* MgTaN2 (space group I41/amd), O substituting for N, 1 in 16: HSE06 density of states within about 0.4 eV of the Fermi level 0.127 states/eV per atom